* rock-salt HfC [Fm-3m]: rev-vdW-DF2 shortest C-C interatomic distance 3.277 Å, d_min(C-Hf) 2.317 Å, shortest Hf-Hf interatomic distance 3.277 Å